Calculated properties

* monoclinic Mg2Si2P3As in C2, No. 5: PBEsol0 calculated smallest direct gap 2.498 eV
* SrMgS2O8 in R-3, -1.5% biaxial strain in the (0001) plane: r²SCAN calculated smallest direct gap 7.206 eV
* rhombohedral Cd3HgTe4 (cadmium mercury telluride) in R3m, No. 160, at 1 GPa: HSE12 calculated smallest direct gap 1.260 eV [experimental value: Cd0.75Hg0.25Te (alloy, F-43m): optical gap 1.15 eV (film, electrodeposited as x = 0.72, annealed at 300 C with Hg loss, optical absorption)]
* CaTiNiAs2 in I-4m2: HSE (remark: doubtful) calculated smallest direct gap 0.637 eV
* trigonal GaBP2 in P3m1, No. 156, +3% biaxial strain in the (0001) plane, other dimensions held: HSE calculated smallest direct gap 1.021 eV, energy relative to the unstrained cell 23.03 meV/atom, mean in-plane stress, positive in tension 7.320 GPa
* trigonal KLiCdSe2 (potassium lithium cadmium selenide) in P3m1, No. 156: HSEsol calculated smallest direct gap 1.915 eV
* rhombohedral MgSc2HfO6 (magnesium scandium hafnium oxide) in R-3, No. 148: BLYP calculated smallest direct gap 4.677 eV
* orthorhombic HgMg3Te4 (mercury magnesium telluride) in Amm2, No. 38, +2% uniaxial strain along [001]: HSE calculated smallest direct gap 1.677 eV